r2SCAN+rVV10 on rescaled r2SCAN geometries gives one Ar atom captured by the Os monovacancy in OsAl (Pm$\bar{3}$m) (Ar coordination: 8 Al + 6 Os) (remark: not checked against measurements; the small cell strains the interstitial, raising its energy) an E$_b$ of interstitial Ar to the vacancy (no ZPE, E$_b$ > 0 for attraction) of 6.66 eV and an energy released when the vacancy captures an interstitial Ar atom (positive if exothermic, with r²SCAN zero-point correction) of 6.68 eV.
r2SCAN+rVV10 on rescaled r2SCAN geometries gives one Ar atom captured by the O monovacancy in RuO$_2$ (P4$_2$/mnm) (Ar coordination: 3 Ru + 9 O) (remark: not checked against measurements; run without spin, though r2SCAN would give the crystal moments; the small cell strains the interstitial, raising its energy) an E$_b$ of interstitial Ar to the vacancy (no ZPE, E$_b$ > 0 for attraction) of 5.74 eV and an energy released when the vacancy captures an interstitial Ar atom (positive if exothermic, with r²SCAN zero-point correction) of 5.75 eV.